When the reaction O-Zr(C5H5)(NMe2)2* + H2 → O-ZrH(C5H5)(NMe2)* + HNMe2 (co-reactant's ligand exchange; following O-H* + ZrCp(NMe2)3 → O-Zr(C5H5)(NMe2)2* + HNMe2; the grafted Zr is bonded to one O of the surface) on (101)-oriented alpha-cristobalite SiO2 with a silanol number of 4.9 OH/nm2 (all single silanols) (1.63 nm² surface cell) is calculated with rev-vdW-DF2//r2SCAN+rVV10 (remark: r2SCAN+rVV10 missed its lab check on barriers), the intrinsic activation energy (adsorbed state to transition state) is 1.03 eV and the E(TS) − E(separated reactants) is 0.93 eV.
When the etch step XeF2(g) → F (on 1 Zn) + XeF (on 1 S) (XeF2 breaking its Xe-F bond) on adsorbate-free zinc-blende ZnS(110) surface (surface unit cell of 1.22 nm²) is calculated with rev-vdW-DF2//r2SCAN+rVV10 (remark: not checked against measurements), the barrier height measured from the adsorbed state is 0.36 eV, the energy of the TS referenced to the separated reactants is -0.16 eV and the Ea,rev is 0.34 eV.
When the reaction N-H* + Mn(iPr-amd)2 → N-Mn(iPr-amd)* + HiPr-amd (first ligand exchange; iPr-amd = N,N'-diisopropylacetamidinato) on β-Si3N4(0001) with 6.0 NH2 and 6.0 NH per nm² (1.50 nm² cell) is calculated with HSE06-D3(BJ)//r2SCAN+rVV10 (remark: r2SCAN+rVV10 missed its lab check on barriers; a higher saddle may lie on the way), the ΔE‡ (from the adsorbed state) is 0.51 eV, the apparent barrier referenced to separated reactants is -0.65 eV, the reverse activation barrier measured from the adsorbed final state is 0.18 eV and the overall reaction barrier, maximum energy rise from any state to a subsequent state, including product desorption is 1.27 eV.
When the reaction Ge-Se + H2O → Ge-OH + H-Se of one molecule with one Ge-Se bond in amorphous GeSe network (mean from a sample of 2 typical bonds) is calculated with r2SCAN on r2SCAN+rVV10 geometries (remark: barely checked against measurements; a learned potential made the glass; probably about 0.2 eV too low, to judge by coupled cluster on molecules; many such bonds gave no path; at some sites it includes the molecule's move from another atom, where it may react more easily), the transition-state energy above the molecule's lowest state beside the bond is 1.34 eV.
We ran HSE06-D3(BJ)//r2SCAN+rVV10 on the reaction O-H* + O-Ti(OtBu)3* → (O)2Ti(OtBu)2* + tBuOH (later ligand exchange; following O-H* + Ti(OtBu)4 → O-Ti(OtBu)3* + tBuOH; the grafted Ti is bonded to one O and one OH of the surface) on hydroxylated anatase TiO2(001) (4.7 terminal OH nm⁻²) (surface cell area 1.28 nm²) (remark: r2SCAN+rVV10 missed its lab check on barriers) and found that its E_act is 0.20 eV and its reverse activation barrier measured from the adsorbed final state is 0.06 eV.
We ran RPBE//r2SCAN+rVV10 on the reaction H(g) + NH2* → NH* + H2(g) (abstraction by a radical) at a surface Si atom on otherwise H-passivated 4H-SiC(0001) (H on an adjacent Si, 0.98 nm² surface cell) (remark: r2SCAN+rVV10 missed its lab check on barriers) and found that its ΔE‡ (from the adsorbed state) is 0.49 eV, its apparent barrier referenced to separated reactants is 0.57 eV, its reverse activation barrier measured from the adsorbed final state is 0.37 eV and its overall reaction barrier, maximum energy rise from any state to a subsequent state, including product desorption is 0.57 eV.
We ran ωB97M-V//r2SCAN+rVV10 on the ligand transfer F* + HI → I* + HF, which hands I to a top Al atom (originally bonded to 2 O and 2 F) on fluorinated α-Al2O3(0001) with 10.2 F/nm² (surface unit cell of 1.37 nm²) (remark: r2SCAN+rVV10 missed its lab check on barriers; a lower path may exist; the starting site has a lower form) and found that its barrier height measured from the adsorbed state is 0.58 eV, its energy of the TS referenced to the separated reactants is 0.24 eV and its reverse reaction barrier with the products still adsorbed is 0.18 eV.
When the etch step (*Ge)2(*SiH)Ge• + CHF3(g) → (*Ge)2(*SiH)GeF + CHF2(g) (the dangling bond taking F from CHF3) on Si0.5Ge0.5(100)-(2×1), with one H on each dimer atom (1.22 nm² cell) is calculated with r2SCAN+rVV10 (remark: this method missed its lab check on barriers; one random arrangement of the alloy; semilocal DFT tends to lower or remove radicals' barriers), the barrier height ΔE‡ above the adsorbed pre-reaction complex is 1.43 eV, the ΔE‡ measured from the separated reactants is 1.21 eV, the E(TS) − E(adsorbed products) is 0.85 eV and the effective barrier (largest energy rise from an earlier to a later state along the pathway, including desorption) is 1.43 eV.
We ran RPBE//r2SCAN+rVV10 on the reaction H2S(g) → SH* + H* (dissociative adsorption) at facing atoms of two dimer rows (bare Si and bare Si) on clean Si(001)-(2×1) surface (surface cell area 2.36 nm²) (remark: r2SCAN+rVV10 missed its lab check on barriers; a state with two lone dangling bonds may have a lower, spin-polarized form) and found that its ΔE‡ (from the adsorbed state) is 0.23 eV, its apparent barrier referenced to separated reactants is -0.27 eV and its reverse reaction barrier is 1.38 eV.
We ran HSE06-D3(BJ)//r2SCAN+rVV10 on the reaction O-H* + Mn(iPr-amd)2 → O-Mn(iPr-amd)* + HiPr-amd (first ligand exchange; iPr-amd = N,N'-diisopropylacetamidinato) on hydroxylated monoclinic HfO2(-111) surface with terminal and bridging OH densities of 2.3 and 2.3 nm⁻², respectively (surface cell area 1.31 nm²) (remark: r2SCAN+rVV10 missed its lab check on barriers; a barrierless path may exist; crowded by its periodic images) and found that its ΔE‡ (from the adsorbed state) is 0.40 eV, its apparent barrier referenced to separated reactants is -1.92 eV and its reverse activation barrier measured from the adsorbed final state is 0.32 eV.
We ran ωB97M-V//r2SCAN+rVV10 on the ligand transfer F* + SiCl2(CH3)2 → Cl* + SiFCl(CH3)2, which hands Cl to a top Sc atom (originally bonded to 6 F) on sixfold-coordinated site on ScF3(100) (surface unit cell of 1.62 nm²) (remark: r2SCAN+rVV10 missed its lab check on barriers; a lower path may exist; other bonds change too; the barrier may be largely the molecule's release from another site; the saddle covers only part of the step) and found that its barrier height measured from the adsorbed state is 0.35 eV, its energy of the TS referenced to the separated reactants is -0.64 eV and its reverse reaction barrier with the products still adsorbed is 0.79 eV.
When the reaction AsH2C(CH3)3(g) → AsHC(CH3)3* + H* (dissociative adsorption) at the two atoms of one dimer (bare As and bare As) on clean InAs(001) β2(2×4) (dimer of the uppermost layer, lateral cell area of 2.96 nm²) is calculated with RPBE//r2SCAN+rVV10 (remark: r2SCAN+rVV10 missed its lab check on barriers; the adsorbed state is at another site), the ΔE‡ (from the adsorbed state) is 1.32 eV.
When the reaction O-H* + SiH(NMe2)3 → O-SiH(NMe2)2* + HNMe2 (first ligand exchange) on hydroxylated monoclinic ZrO2(-111), with 2.3 terminal OH, 2.3 bridging OH and 2.3 H2O per nm² (1.33 nm² cell) is calculated with ωB97M-V//r2SCAN+rVV10 (remark: r2SCAN+rVV10 missed its lab check on barriers), the ΔE‡ (from the adsorbed state) is 0.40 eV, the apparent barrier referenced to separated reactants is -0.53 eV, the reverse activation barrier measured from the adsorbed final state is 1.19 eV and the overall reaction barrier, maximum energy rise from any state to a subsequent state, including product desorption is 0.55 eV.
We ran rev-vdW-DF2//r2SCAN+rVV10 on the reaction GeH3C4H9(g) → GeH2C4H9* + H* (dissociative adsorption) at the two atoms of one dimer (bare Ge and bare Ge) on clean Ge(001)-2×1 (2.56 nm² cell) (remark: r2SCAN+rVV10 missed its lab check on barriers) and found that its ΔE‡ (from the adsorbed state) is 0.63 eV, its apparent barrier referenced to separated reactants is 0.01 eV, its reverse reaction barrier is 1.59 eV and its overall kinetic barrier (largest cumulative energy climb between any state and a later one) is 0.63 eV.
When the ligand transfer F* + B(OCH3)3 → OCH3* + BF(OCH3)2, which hands OCH3 to a top Zn atom (originally bonded to 4 F and 1 O) on F-terminated wurtzite ZnO(10-10) with 11.9 F/nm² (surface unit cell of 1.34 nm²) is calculated with r2SCAN+rVV10 (remark: this method missed its lab check on barriers; a higher saddle may lie on the way; a lower path may exist; the surface is metastable, as it has a lower form), the barrier height measured from the adsorbed state is 0.85 eV and the overall activation energy with desorption included, taken as the largest climb from any state to a later one is 1.34 eV.
When the reaction TiCl4 → TiCl3* + Cl* (dissociative adsorption) on unpassivated Ag(111) surface (surface cell area 1.15 nm²) is calculated with RPBE//r2SCAN+rVV10 (remark: r2SCAN+rVV10 missed its lab check on barriers; a structure isn't fully relaxed), the ΔE‡ (from the adsorbed state) is 0.79 eV, the apparent barrier referenced to separated reactants is 1.32 eV, the reverse reaction barrier is 0.14 eV and the overall kinetic barrier (largest cumulative energy climb between any state and a later one) is 1.32 eV.
When the reaction SiH3* → SiH2* + H* (further dissociation; following SiH4 → SiH3* + H*; the grafted Si is bonded to three Ta of the surface) on unpassivated Ta(110) surface (surface cell area 1.23 nm²) is calculated with RPBE//r2SCAN+rVV10 (remark: not checked against measurements), the E_act is 0.06 eV and the reverse reaction barrier is 0.55 eV.
When the reaction SH* → S* + H* (decomposition of an adsorbed fragment; the group's H moves to a surface As atom that is three or more bonds from its site, and its S atom bonds to a surface Ga atom that is two bonds from its site) at a threefold atom at the trench's edge and the dimer atom that it bears (Ga-SH and As-H) on otherwise clean GaAs(001)-β2(2×4) (2.55 nm² cell) is calculated with RPBE//r2SCAN+rVV10 (remark: r2SCAN+rVV10 missed its lab check on barriers), the E_act is 0.91 eV and the reverse reaction barrier is 0.15 eV.
We ran HSE06-D3(BJ)//r2SCAN+rVV10 on the reaction O-H* + O-AlMe(OiPr)* → (O)2Al(OiPr)* + CH4 (later ligand exchange; following O-H* + AlMe2(OiPr) → O-AlMe(OiPr)* + CH4; the grafted Al is bonded to two O of the surface) on amorphous InGaZnO4 with 6.9 OH/nm² (surface cell area 1.16 nm²) (remark: r2SCAN+rVV10 missed its lab check on barriers; one patch of a glass that a learned potential made; the ligand first passes to the surface, so it's no direct exchange) and found that its activation barrier, largest rise from a minimum to a saddle is 2.06 eV.
When the etch step CF4(g) → CF3 (on 1 P) + F (on 1 In) (CF4 breaking its C-F bond) on clean InP(110) surface (surface unit cell of 1.47 nm²) is calculated with RPBE//r2SCAN+rVV10 (remark: not checked against measurements), the barrier height measured from the adsorbed state is 2.41 eV, the energy of the TS referenced to the separated reactants is 2.56 eV, the Ea,rev is 2.54 eV and the overall barrier height, max(Ej − Ei) for state j after state i is 2.56 eV.
We ran RPBE//r2SCAN+rVV10 on the reaction Si2H6(g) + H* → SiH3* + SiH4(g) (exchange with a surface group; the molecule's Si atom gives one of its own H atoms to the leaving group, and takes the surface's) at a surface Sn atom next to Ge on H-covered Ge(001)-2×1 (2.56 nm² cell) (remark: not checked against measurements) and found that its ΔE‡ (from the adsorbed state) is 1.55 eV, its apparent barrier referenced to separated reactants is 1.88 eV, its reverse activation barrier measured from the adsorbed final state is 2.07 eV and its overall reaction barrier, maximum energy rise from any state to a subsequent state, including product desorption is 1.88 eV.
We ran r2SCAN+rVV10 on the reaction OH* + H2O2 → OOH* + H2O (surface group's replacement) on hydroxylated bixbyite In2O3(111), with 3.4 bridging OH per nm² (1.78 nm² cell) (remark: not checked against measurements; a higher saddle may lie on the way; the barrier may be largely the molecule's release from another site; the saddle may be that of another motion) and found that its ΔE‡ (from the adsorbed state) is 0.43 eV, its apparent barrier referenced to separated reactants is -1.09 eV, its reverse barrier relative to an intermediate state is 0.14 eV and its overall reaction barrier, maximum energy rise from any state to a subsequent state, including product desorption is 1.11 eV.
When the ligand transfer F* + Zn(C2H5)2 → C2H5* + ZnF(C2H5), which hands C2H5 to a top Al atom (originally bonded to 5 F) on AlF3 in amorphous form (surface unit cell of 1.39 nm²) is calculated with HSE06-D3(BJ)//r2SCAN+rVV10 (remark: r2SCAN+rVV10 missed its lab check on barriers; a lower path may exist; one site of one small amorphous model; the barrier may be largely the molecule's release from another site; the saddle may be that of another motion), the barrier height measured from the adsorbed state is 1.04 eV, the energy of the TS referenced to the separated reactants is 0.06 eV and the reverse reaction barrier with the products still adsorbed is 0.05 eV.
When the reaction O-H* + O-ZnEt* → (O)2Zn* + C2H6 (later ligand exchange; following O-H* + ZnEt2 → O-ZnEt* + C2H6; the grafted Zn is bonded to one O and one OH of the surface) on hydroxylated rutile SnO2 (110) surface with terminal and bridging OH densities of 4.7 and 4.7 nm⁻² respectively (surface cell area 1.29 nm²) is calculated with RPBE//r2SCAN+rVV10 (remark: r2SCAN+rVV10 missed its lab check on barriers; sensitive to the slab's thickness), the E_act is 1.13 eV and the reverse activation barrier measured from the adsorbed final state is 0.84 eV.